Compound & Symmetry & System & Functional & Remark & Isotropic ⁶⁷Zn hyperfine coupling a [MHz] & Axial ⁶⁷Zn hyperfine coupling b (A∥ = a + 2b) [MHz] \\
\hline
wurtzite zinc oxide & - & vacancy–Ga complex (V$_\text{Zn}$–Ga$_\text{Zn}$), charge 0, spin 1/2, about C1 symmetry, nucleus: Zn with 4 O at 1.93 to 2.00 Å, 2.0 Å from the atom with the most spin & r²SCAN on HSE06 geometries & the isotropic part lacks core polarization & -18.6 & -2.07 \\
InGaZnO4 & P2/m & Sn on Ga's site next to a vacancy of Ga, Ga and Zn ordered in rows, charge -1, spin 1/2, about C1 symmetry, nucleus: Zn with 4 O at 1.96 to 1.99 Å, 1.99 Å from the atom with the most spin & DFT-HSE06 & this charge is never the stable one; the isotropic part lacks core polarization & -16.0 & -1.29 \\